Computed values

## slab model of the orthorhombic Pca21 HfO2 (011) surface (free-standing, 8 cation layers), polar axis along c, 1×2 cell, OH⁻ added to the positive face and H⁺ to the negative face, 3 of each per 74 Å² cell
LDA on r2SCAN+rVV10 geometries results
remark: not checked against measurements; includes the effect of the field from its faces' net charge; it may have no barrier to the lower form; only metastable
excess energy per surface area (mean of both faces, relative to the crystal and free H2O at 0 K): 1.203 J/m²
energy relative to the bulk monoclinic (P21/c) phase and free H2O at 0 K: 397.1 meV per cation

## slab model of the orthorhombic Pca21 Hf0.5Zr0.5O2 (001) surface (free-standing, 4 cation layers), unpassivated surfaces, lateral cell optimized, polar direction c, Hf and Zr ordered in alternate layers, areas and face polarities refer to the film as cut
HSE06 on r2SCAN+rVV10 geometries results
remark: not checked against measurements; the film left that phase as it relaxed, and what it became depends on the search
excess energy per surface area (mean of both faces, relative to the crystal): 0.777 J/m²
energy relative to the bulk monoclinic (P21/c) phase: 387.5 meV per cation
vacuum level at the polarization's positive face minus that at its negative face: 0.00 eV

## slab model of the orthorhombic Pca21 ZrO2 (011) surface (free-standing, 12 cation layers), bulk P ∥ c, clean slab, +/− faces set by P as cut
r2SCAN on r2SCAN+rVV10 geometries results
remark: not checked against measurements; the film left that phase as it relaxed, and what it became depends on the search
excess energy per surface area (mean of both faces, relative to the crystal): 1.377 J/m²
energy relative to the bulk monoclinic (P21/c) phase: 321.0 meV per cation
vacuum level at the polarization's positive face minus that at its negative face: -0.01 eV

## isolated GaN(0001) slab of 2 cation planes built from the P6_3mc wurtzite phase, bare, faces named by its polarization as cut
LDA on r2SCAN+rVV10 geometries results
remark: not checked against measurements; the film left that phase as it relaxed, and what it became depends on the search
excess energy per surface area (mean of both faces, relative to the crystal): 1.378 J/m²
energy relative to the bulk wurtzite (P63mc) phase: 755.5 meV per cation
vacuum level at the polarization's positive face minus that at its negative face: 0.00 eV